Computed values

DFT-r2SCAN predicts that Rb2HfTeO6 in Fm-3m has a mass per unit volume of 7.15 g/cm³, a decomposition energy (negative if stable) of 14 meV/atom and a cohesion energy of 4.91 eV/atom.